First-principles data

r²SCAN+rVV10 gives single molybdenum adatom on suspended monolayer GaSe without defects (remark: not checked against measurements; the top is a crossing of two electronic states; assumes that the spin changes freely) a cross-layer diffusion barrier from the global-minimum site of 2.64 eV.
HSE06+rVV10 on r²SCAN+rVV10 geometries predicts that isolated Cu atom on a suspended pristine 1H-MoTe<sub>2</sub> monolayer (remark: not checked against measurements) has a cross-layer diffusion barrier from the global-minimum site of 0.69 eV.